DFT results

| Compound | Case | Theory | Remark | Energy of the oxygen vacancy filling reaction with half a molecule of N2 (defect charge 0 unfilled and -1 filled, Fermi level at the conduction band minimum, negative if favoured) [eV] | Energy of the oxygen vacancy filling reaction with half a molecule of N2 (defect charge +2 unfilled and -1 filled, Fermi level at the conduction band minimum, negative if favoured) [eV] |
|---|---|---|---|---|---|
| N_O defect in amorphous InGaZnO4 | at an O site originally bonded to Zn at 1.97 Å, Ga at 2.01 Å, In at 2.11 Å, In at 2.54 Å | DFT-HSE06 | a learned potential made the glass; not checked against measurements, and a related check on crystals missed; one site in one model | 0.69 | 0.24 |